| Crystal | Symmetry | Case | Functional | Remark | Substitution energy [eV] |
|---|---|---|---|---|---|
| La3YO6 | P3m1 | F substituting for O (site 3 of 6), 1 in 18 | DFT-LDA | - | 0.93 |
| InGaPAs | P-4m2 | Mg dopant on a Ga site, biaxially strained by +1.5% in the ordered crystal's own (001) plane, 1 out of 8 | PET-OMAD-S (machine-learned potential) | - | 0.12 |
| GeC7 | P-43m | Sn substituting for Ge, 1 in 8 | r²SCAN | doubtful | 5.44 |
| ordered In<sub>0.5</sub>Al<sub>0.5</sub>P | P-4m2 | Cd dopant on an Al site, 1 of 8 replaced | LAK | doubtful: it includes the strain energy of another functional's geometry | 1.99 |
| AgCuAl6 | Pmmm | Ni substituting for Cu, 1 in 4 | vdW-DF | doubtful: it includes the strain energy of another functional's geometry | -0.58 |
| ordered Ga<sub>0.5</sub>Al<sub>1.5</sub>O<sub>3</sub> | P1 | Si dopant on an Al site (site 2 of 3), 1 of 9 replaced | optB88-vdW | doubtful: it includes the strain energy of another functional's geometry | 4.05 |
| LiRhF<sub>6</sub> | R-3 | Ir dopant on a Rh site, 1 of 4 replaced | GGA-PBEsol | doubtful: it includes the strain energy of another functional's geometry | -0.73 |
| diamond (C) | - | substitutional Si, 1 of 54 replaced | PET-MAD-S 1.6+D3(BJ) (machine-learned potential) | - | 4.34 |
| NbC | I4/mmm | B dopant on a C site, +1.6% (001) epitaxial strain, dopant fraction 1/16 | vdW-DF-C09 | doubtful: it includes the strain energy of another functional's geometry | 0.09 |
| K4PCl | R-3m | S substituting for P, 1 in 4 | GGA-PBEsol | - | -2.25 |
| MgZn<sub>2</sub>O<sub>3</sub> | P3m1 | Al dopant on a Zn site (site 3 of 4), 1 of 12 replaced | PET-OMat-S (machine-learned potential) | - | -2.66 |
| ordered In<sub>0.25</sub>Ga<sub>0.75</sub>Se | P3m1 | Fe dopant on a Ga site (site 2 of 3), 1 of 12 replaced | SevenNet-0+D3(BJ) (machine-learned potential) | - | 1.66 |
| ordered Sc<sub>0.5</sub>Al<sub>0.5</sub>N | C2/m | S dopant on a N site (next to 3 Al and 3 Sc), 1 of 24 replaced | r²SCAN | - | 2.51 |
| HfZrTiSe6 | P3m1 | Sc substituting for Hf, 1 in 4 | optB88-vdW | doubtful: it includes the strain energy of another functional's geometry | -0.05 |
| MgZnSiO4 | Imma | Al substituting for Si, 1 in 8 | PET-OMat-S (machine-learned potential) | - | -0.39 |
| NiO | R-3m | N substituting for O, 1 in 14 | GGA-PBEsol | - | 2.38 |
| Ge3SSeTe | Cm, #8 | point defect Ag_Ge (next to 3 Se and 3 Te), 1-in-12 doping, with -1.5% equibiaxial strain parallel to (11-20) | GGA-PBE | - | 0.36 |
| Se | P3121 | Si substituting for Se, 1 in 27 | PBE+D3(BJ) | - | 0.39 |
| PtPdSi<sub>2</sub> | P2<sub>1</sub>/m | Fe dopant on a Pd site, biaxially strained by -3% in the ordered crystal's own (010) plane, 1 out of 8 | r²SCAN | doubtful: it includes the strain energy of another functional's geometry | 0.41 |
| AuGaAl | R-3m | Pt dopant on an Au site, 1 of 8 replaced | PET-MAD-S 1.6 (machine-learned potential) | - | -1.45 |
| ordered Sc<sub>0.75</sub>In<sub>0.25</sub>N | P4/mmm | Si dopant on an In site, 1 of 4 replaced | GGA-PBEsol | - | -1.23 |
| Y<sub>2</sub>Te<sub>5</sub> | P2<sub>1</sub>/m | Se dopant on a Te site (site 4 of 5), 1 of 20 replaced | SevenNet-0 (machine-learned potential) | doubtful: it includes the strain energy of another functional's geometry | -0.38 |
| ordered Al<sub>0.75</sub>Ga<sub>0.25</sub>N | Pm-3m | Mg dopant on a Ga site, 1 of 4 replaced | DFT-LDA | doubtful: it includes the strain energy of another functional's geometry | -0.24 |
| BeCd3Zn2S6 | P3m1 | Bi substituting for Cd (site 1 of 3), 1 in 9 | PET-OMat-S (machine-learned potential) | - | 2.13 |